{"formula": "In2SbBi", "sg": "P4mm", "case": "(001) plane strained biaxially by +2.25%, remaining dimensions unchanged", "xc": "PBE+D3(BJ)", "theoretical band gap [eV]": 0.00}
{"formula": "InAl2P3", "sg": "Pmm2", "case": "-3.6% (010) biaxial strain", "xc": "GW (G0W0@PBEsol)", "theoretical band gap [eV]": 1.56}
{"formula": "Ga3AlAs4", "sg": "P3m1", "case": "+3.6% uniaxial strain along [0001], other dimensions held", "xc": "GW (G0W0@PBE)", "theoretical band gap [eV]": 1.05, "experimental value": "Ga0.75Al0.25As (alloy, F-43m): band gap = 1.81 eV (film, 300 K, direct, reflectivity)"}
{"formula": "3R-MoTe2", "sg": "R3m", "xc": "GW (G0W0@PBE)", "theoretical band gap [eV]": 1.00, "experimental value": "MoTe2 (phase not stated): band gap = 1.0 eV (layer-type structure)"}
{"formula": "GeSSe", "sg": "Pc", "xc": "HSE06+D3(BJ)", "theoretical band gap [eV]": 2.75}
{"formula": "ZrMoS4", "sg": "P-6m2", "xc": "rVV10", "theoretical band gap [eV]": 0.00}
{"formula": "B2 NiAl", "sg": "Pm-3m", "xc": "PW91", "theoretical band gap [eV]": 0.00, "experimental value": "band gap = 0 eV (CsCl structure, metallic, no gap)"}
{"formula": "KScHf2Se6", "sg": "Amm2", "case": "on the lattice of KYHf2Se6", "xc": "DFT-PBEsol", "remark": "doubtful: the gap is so narrow that the bands may be crossed or inverted", "theoretical band gap [eV]": 0.05}